{"compound": "SbAsO₃", "system": "neutral Sb vacancy in a sheet, simulation box of 30 atoms", "method": "MGGAC", "remark": "doubtful", "electron affinity χ [eV]": 5.7}